r2SCAN gives CoSi (P2$_{1}$3) (B20 structure, shear on the (001) plane in the [010] direction, all other stress components relaxed to zero) a strain normal to the shear plane at 1.4% shear strain of 0.0 %, a strain normal to the shear plane at 3.5% shear strain of 0.1 %, a strain normal to the shear plane at 7% shear strain of 0.4 %, a strain normal to the shear plane at 10.5% shear strain of 0.9 %, a strain normal to the shear plane at 14% shear strain of 1.6 % and a strain normal to the shear plane at 15.8% shear strain of 2.0 %. PBEsol (partly with r2SCAN force constants) + T-matrix gives Cu$_{i}$ in Si (defect charge of +1) (remark: not checked against measurements) a lowest resonant phonon-scattering frequency, sharp or broad, from the scattering phase shifts of 1.8 THz. HSE06 gives a nearest-neighbor Hf$_{Al}$–Si$_{Al}$ pair in sapphire (Al$_{2}$O$_{3}$) (charge +1, spin 1/2, about C3 symmetry, nucleus: O with 4 Al at 1.86 to 1.98 Å, 4.95 Å from the atom with the most spin, mean of 3 alike) (remark: this charge is never the stable one) a smallest-magnitude principal value of the ¹⁷O hyperfine tensor of -2.32 MHz, a ¹⁷O principal hyperfine coupling constant (middle by magnitude) of -2.37 MHz, a ¹⁷O principal hyperfine coupling constant (largest in magnitude) of -4.52 MHz and a core contribution to the ¹⁷O Fermi contact term of 0.45 MHz. rev-vdW-DF2 predicts that interstitial O in the subsurface of Al-terminated NiAl(100) (7 O* per cell, areal density 10.6 nm⁻², weakest-binding one moved to its minimum-energy site 2.15–4.3 Å under the surface, other O* staying adsorbed) (remark: this method missed its lab check on pure metals; the layer reconstructs the surface, and other reconstructions may be lower; a whole plane shifted sideways, so it may depend on the slab's size; metastable, as a structure with another adatom moved lies lower; reference state: metastable, as a structure with a displaced host atom lies lower) has an energy with respect to surface-adsorbed O of 2.93 eV. TASK gives interstitial O near the interface of orthorhombic Hf0.5Zr0.5O2(100) on amorphous SiO2 (1.6 Å into the orthorhombic Hf0.5Zr0.5O2 from interface 2, bonded to 2 Hf + 1 O + 1 Zr at charge +2, bonded to 1 Hf + 2 Zr at charge -2) (remark: one site in one model; a metastable level in HSE06; includes a wider rearrangement of the stack; the defect moves or rebonds away from this site; the same calculation in HSE06 missed its lab check) a trap energy above the o-Hf$_{0.5}$Zr$_{0.5}$O$_{2}$ valence band maximum, 0/-1 transition of 2.45 eV and a trap energy above the o-Hf$_{0.5}$Zr$_{0.5}$O$_{2}$ valence band maximum, -1/-2 transition of 0.91 eV. LAK on r2SCAN geometries gives the metal atom (of those within 4 Å) whose 1s level changes most at an O vacancy (charge +2) in amorphous In-Ga-O with In:Ga = 1:1 (remark: such values missed their lab check, which had only other elements; a learned potential made the glass; some sites aren't minima in HSE06; some sites include a lasting rearrangement of the glass) an absolute value of C_Q(¹¹⁵In), averaged over the 7 sites with 6-fold oxygen coordination of 245 MHz. r2SCAN gives an O atom (bonded to 1 In and 2 Ga; 3.42 Å from the defect) at an O vacancy (charge 0; the missing O was bonded to 2 In and 1 Ga; nearest metals In at 1.8 Å, Ga at 1.8 Å, In at 2.5 Å, Ga at 3.6 Å and Ga at 3.6 Å) in amorphous In-Ga oxide (In:Ga = 1:2) (remark: not checked against measurements; a learned potential made the glass; with the core hole its sign may differ) an initial-state ΔBE(O 1s) vs. the O mean in the defect-free film of -0.63 eV and an O 1s BE shift (initial state only, same atom, defective minus pristine) of 0.01 eV. HSE06 gives a nearest-neighbor C$_{Si}$–Na$_{i}$ pair in low quartz (SiO$_{2}$) (lowest-energy configuration for each charge state) (remark: the pair may not be bound; the supercell may bias an open shell's anisotropy; not checked against measurements) a shift of the defect formation energy on -1.5% hydrostatic volume change, q = +2, Fermi level pinned at the valence band maximum of -10 meV, a shift of the defect formation energy on +1.5% hydrostatic volume change, q = +2, Fermi level pinned at the valence band maximum of 25 meV, an E$_{form}$(ε$_{biax}$ = +2%) − E$_{form}$(ε$_{biax}$ = 0), (001) plane, q = +2, E$_{F}$ = E$_{V}$ of 81 meV, a strain-induced shift in formation energy for the lowest-energy defect orientation, uniaxial stress along [100], -1% strain, q = +2, E$_{F}$ = E$_{VBM}$ of -72 meV and a strain-induced shift in formation energy for the lowest-energy defect orientation, uniaxial stress along [100], +1% strain, q = +2, E$_{F}$ = E$_{VBM}$ of -23 meV. CCSD(T)//ωB97X-D3(BJ) predicts that the gas-phase proton-transfer reaction Pt(CH$_{3}$)$_{2}$(CO)$_{2}$ + N$_{2}$H$_{4}$ → Pt(NH$_{2}$NH)(CH$_{3}$)(CO)$_{2}$ + CH$_{4}$ (remark: the same calculation in ωB97M-V missed its lab check on transition metals' reaction enthalpies) has a ΔH$_{rxn}$ at 298 K of -25.3 kJ/mol. HSE06 on r2SCAN geometries predicts that an O atom (neighbours Zn at 1.98 Å (which has 5 O), Zn at 2.03 Å (3 O), Ga at 2.05 Å (5 O), In at 2.09 Å (4 O); 2.38 Å from the defect) at an O vacancy with one H 4.7 Å away (charge 0; as H on metal; the missing O was bonded to 1 In and 2 Zn; the metals nearest to the vacant site are In at 1.6 Å, Zn at 2.2 Å, Zn at 2.4 Å, Zn at 3.1 Å and Ga at 3.4 Å) in amorphous In-Ga-Zn oxide (In:Ga:Zn = 1:1:2) (remark: not checked against measurements; a learned potential made the glass; it may ionize in a larger cell; this form is never the stable one in HSE06) has a ¹⁷O Fermi contact term of -48.6 MHz, a ¹⁷O hyperfine principal value (smallest in magnitude) of -32.5 MHz, an intermediate-magnitude ¹⁷O A-tensor principal component of -32.7 MHz and a principal ¹⁷O hyperfine coupling constant of largest magnitude of -80.4 MHz. r2SCAN+rVV10 gives a (0001) slab in vacuum with 7 cation layers cleaved from bulk wurtzite ZnO (space group P6_3mc) (2×2 cell, with 2 × (OH⁻ added on the positive face and H⁺ added on the negative face), doped with 1 In for Zn and 1 N for O per 36 Å² cell, dopants in the outermost cation layer at the polarization's negative face) (remark: not checked against measurements) an average bond-vector change from doping in cation layer 7, counting from the positively polarized face of 0.13 Å. r2SCAN molecular dynamics predicts that the recoil ejection of N from the surface of initially bare cubic TaN(100), then modified (N replaced by O: 5.2 per nm²) (0.77 nm² slab at 0 K, N launched at 11.41 eV along the outward normal from 2.38 Å below the top atom, 4 bonds to substrate Ta, single run) has a normal translational energy E$_{n}$ of N at time 4.39 fs of 9.99 eV, a normal translational energy E$_{n}$ of N at time 9.15 fs of 7.67 eV, a normal translational energy E$_{n}$ of N at time 14.41 fs of 5.26 eV, a normal translational energy E$_{n}$ of N at time 20.74 fs of 2.86 eV, a normal translational energy E$_{n}$ of N at time 30.18 fs of 1.61 eV and a normal translational energy E$_{n}$ of N at time 42.77 fs of 1.11 eV. HSE06 on r2SCAN geometries gives a Ga atom (bonded to 5 O; 3.47 Å from the defect) at an O vacancy holding two H (charge +2; as one H on metal and a hydroxyl; the missing O was bonded to 4 Zn; nearest metals Zn at 1.8 Å, Zn at 2.1 Å, Zn at 2.7 Å, Zn at 2.9 Å and Ga at 3.5 Å) in a-In–Ga–Zn–O with cation ratio In:Ga:Zn = 1:3:6 (remark: such values missed their lab check; a learned potential made the glass) a gallium-71 quadrupolar coupling C_Q of 9.5 MHz. r2SCAN+rVV10 gives the etch step *PdBr + *Br → PdBr2(g) (the Pd is an adatom, and takes Br from the terrace) on Pd(111) with its terrace covered by 3.8 Br per nm² (surface area of 1.05 nm² per cell) (remark: not checked against measurements; r2SCAN+rVV10's magnetism here may be an artefact; the open-shell product is less sure) a ΔE$_{r}$ for forming the separated products of 3.71 eV, a desorption energy of the product molecule of 4.11 eV and a desorption energy of the gaseous product from its lowest adsorbed form found of 4.24 eV. LDA gives wurtzite AlN with Ga on 4.17% of the cation sites and Gd on 4.17% of the cation sites (stress-free, one quasi-random Al44Ga2Gd2N48 cell) (remark: the same calculation in r2SCAN+rVV10 missed its lab check) an electromechanical coupling coefficient k_t² of 7.9 %. DD-PBE0 on r2SCAN geometries predicts that interstitial Ag in amorphous Zn$_{2}$SiO$_{4}$ (averaged over the lowest-energy site in each cell) (remark: not checked against measurements; a learned potential made the glass) has a trap level E$_{t}$ − E$_{v}$ (+/2+) of 1.13 eV. r2SCAN+rVV10 gives a suspended 6-cation-layer-thick TiO$_{2}$ membrane cut parallel to the (101) plane of anatase (I41/amd) (unpassivated slab, 2×1 in-plane supercell, 2 Dy in place of Ti and 1 missing O per 39 Å², dopants in the second cation plane) (remark: this method missed its lab check) a Dy segregation energy relative to the film centre, negative when favourable of -0.207 eV per Dy. r2SCAN predicts that dangling bond on a silicon atom with two Si and one O nearest neighbors, in the vicinity of the Al$_{2}$O$_{3}$/Si(001) interface (0.6 Å into the Si from interface 1, the upper (001) face of Si against Al2O3, total charge 0, reaction: Si-H + NH3 → Si-NH2 + H2) (remark: one path at one site in one model; the bonds that change differ from those named; the products have a lower arrangement; only H's modes are counted, with one too many at the saddle; not checked against measurements) has a ZPE(TS) − ZPE(initial state), H isotope of -0.067 eV, a ZPE correction to the forward barrier (D) of -0.047 eV, a zero-point energy correction to the reverse barrier for hydrogen of 0.067 eV, a ΔZPE‡_rev (D) of 0.047 eV, a ZPE(final state) − ZPE(initial state), H isotope of -0.134 eV and a zero-point vibrational energy (ZPVE) correction to the energy of reaction, deuterium case of -0.094 eV. r2SCAN predicts that heavily doped GaP (F-43m) with 3.12% substitution of Ga by Si ([Si] = 7.7×10²⁰ cm⁻³) (periodic charge-neutral doping, pristine r2SCAN lattice constants, SOC not included) (remark: not checked against measurements) has a conduction valley offset ΔE$_{L}$ from the band edge (undoped host) of 0.184 eV, a doping shift ΔE$_{L}$ − ΔE$_{c}$ of the CB valley at L relative to the band edge of 0.043 eV, an energy of the Γ valley above the CBM (undoped) of 0.486 eV and a doping-induced shift of the Γ valley relative to the conduction band edge of 0.062 eV. HSE06 gives a nearest-neighbor Sc$_{Ga}$–V$_{Ga}$ pair in GaN (charge -1, spin 1, about Cs symmetry, nucleus: N with 3 Ga at 1.92 to 1.93 Å, with the most spin, mean of 2 alike) a l = 1 component of the spin population in the atom's PAW sphere of 0.540 electrons. r2SCAN with HSE06 band edges predicts that Zn$_{i}$ in ordered In$_{0.5}$Al$_{0.5}$P (P-4m2) (remark: a lower state may be missing; a further charge may be stable) has a maximum stable charge state, q$_{max}$ of 2 e and a lowest charge state that is stable of 0.00 e. PBEsol (partly with r2SCAN force constants) + T-matrix and Boltzmann transport gives Na$_{Ge}$ in Ge (charge state -3, off-site Na (interstitial–vacancy-like), free-carrier scattering neglected, defect concentration 1×10²⁰ cm⁻³) (remark: the same calculation in r2SCAN missed its lab check on dopants that give free carriers; from a small supercell, whose images affect the defect strongly; the host's gap nearly or wholly closes in this functional; rough, as an atom is too loosely held to be harmonic; sensitive to a small gap between the defect's levels) a thermal conductivity (lattice part, 200 K) of 25.7 W m-1 K-1, a thermal conductivity (lattice part, 400 K) of 16.1 W m-1 K-1 and a thermal conductivity (lattice part, 600 K) of 11.9 W m-1 K-1. HSE06-D3(BJ)//r2SCAN+rVV10 predicts that the reaction O-H* + O-Ta(NMe2)4* → (O)2Ta(NMe2)3* + HNMe2 (later ligand exchange; following O-H* + Ta(NMe2)5 → O-Ta(NMe2)4* + HNMe2; the grafted Ta is bonded to two O and one OH of the surface) on hydroxylated monoclinic HfO2(001), with 7.6 bridging OH per nm² (1.06 nm² cell) (remark: r2SCAN+rVV10 missed its lab check on barriers; a higher saddle may lie on the way) has an E$_{a}$ of 0.13 eV and a reverse barrier from the adsorbed products of 1.15 eV. r2SCAN+rVV10 gives a Pca2_1 Hf$_{0.5}$Zr$_{0.5}$O$_{2}$(111) ferroelectric capacitor with Rh(111) electrodes under short-circuit boundary conditions (6 cation planes thick, ordered alloy, fcc Rh strained to fit the film, abrupt single-domain model, polarization counted from cubic fluorite, with 1/2 F added for each outermost cation at its top interface, polarized away from the top interface, at the interface that the polarization points toward) (remark: not checked against measurements) an areal density of contacts between hafnium in the film and rhodium in the electrode of 13.3 per nm², a minimum Hf(film)–Rh(electrode) interatomic distance d$_{min}$ of 2.89 Å and an average Hf–Rh contact length (Hf in the film, Rh in the electrode) of 3.24 Å. r2SCAN gives an ordered alloy with calcium at a site fraction x = 1/16 on the copper sublattice of Cu (Fm-3m) (neutral Cu$_{15}$Ca cell with Im-3m symmetry, [110] tension, lateral contraction and shears free to relax) a d(Cu–Cu) (most elongated Cu–Cu bond, tensile strain ε = 0%) of 2.488 Å, a d(Cu–Cu) (most elongated Cu–Cu bond, tensile strain ε = 1%) of 2.519 Å, a d(Cu–Cu) (most elongated Cu–Cu bond, tensile strain ε = 2.5%) of 2.568 Å, a d(Cu–Cu) (most elongated Cu–Cu bond, tensile strain ε = 3.8%) of 2.610 Å, a d(Cu–Cu) (most elongated Cu–Cu bond, tensile strain ε = 4.4%) of 2.632 Å and a d(Cu–Cu) (most elongated Cu–Cu bond, tensile strain ε = 5%) of 2.655 Å. DLPNO-CCSD(T)/CBS//B3LYP-D4 plus ωB97M-V/SMD solvation predicts that OH⁻-mediated Si–Ge bond scission in the SiGe model cluster SiH$_{2}$(GeH$_{3}$)-GeH$_{3}$ in water (1 further explicit water, etchant at 1 mol/L, an alternative to the lowest path found, direct path with no adduct) (remark: this method missed its lab check; with so few waters the barrier may be far off; ωB97M-V's barriers for Ge and SiGe are far above those from measured etch rates) has an activation free energy at 25 °C (largest rise from the reactants or any earlier minimum) of 46.7 kJ/mol. rev-vdW-DF2 gives the reaction Ru(C2H5)F4* → RuF4* + C2H5* on Al/Ru-terminated RuAl(110) (remark: this method missed its lab check; only an estimate, as no saddle converged) a forward barrier E$_{a}$,fwd, referenced to the adsorbed reactant of 1.34 eV. r2SCAN+rVV10 predicts that the etch step (*N)(*O)2Si(NH2) + HCl(g) → (*N)(*O)SiCl(NH2) + *OH (HCl breaking the Si-O back bond) on amorphous Si2N2O with 1.7 NH2, 3.4 OH and 3.4 NH per nm² (at the Si that starts bonded to O at 1.63, O at 1.64, N at 1.71 and N at 1.72 Å, whose 1.63 Å bond breaks, 1.18 nm² cell) (remark: one patch of a glass that a learned potential made; one site of one small amorphous model; the saddle covers only a later part of the step; the surface is metastable, as it has a lower form; so low a frequency is only rough) has a ν$_{imag}$(TS) (lower bound) of 59 cm⁻¹. r2SCAN+rVV10 predicts that an N atom (in a molecule with no bond to the surface; bonded to H and 2 Si) of intact adsorbed SiMe3(NHSiMe3) on pristine Ir(111) (surface coverage 0.98 nm⁻²) (remark: at best metastable, as a reacted form is lower) has a d(N–H) of 1.02 Å, a shortest N-Si bond distance of 1.73 Å, a longest N-Si bond distance of 1.74 Å and a height above the topmost non-hydrogen atom of the adsorbate-free surface of 3.6 Å. PBEsol on rescaled r2SCAN geometries predicts that a substrate-free layer, 2.94 nm thick, parallel to the (110) plane of MoSi$_{2}$ (I4/mmm) (13-atomic-layer slab, ordered H adsorption on the top side at a coverage of 5.6 × 10¹⁴ atoms/cm², conduction along [1-10] at 300 K) (remark: not checked against measurements) has a ballistic conductance per unit width at E − E$_{F}$ = -0.2 eV of 8.70 G₀/nm, a ballistic conductance per unit width at E − E$_{F}$ = -0.1 eV of 7.92 G₀/nm, a ballistic conductance per unit width at E − E$_{F}$ = +0.1 eV of 9.52 G₀/nm and a ballistic conductance per unit width at E − E$_{F}$ = +0.2 eV of 8.91 G₀/nm. r2SCAN predicts that rock salt ZnO with Li on 8.33% of the cation sites and B on 8.33% of the cation sites (stress-free, one quasi-random Zn40Li4B4O48 cell) (remark: the same calculation in r2SCAN+rVV10 missed its lab check) has a total energy difference with respect to the wurtzite phase of 176.4 meV per formula unit. G0W0@ωB97X-D3(BJ)//ωB97X-D3(BJ) gives gaseous Ga(allyl)Me2 (name: (allyl)dimethylgallium) (remark: not checked against measurements) an ionisation energy of occupied level 14, counted from the highest, degenerate levels grouped of 25.3 eV.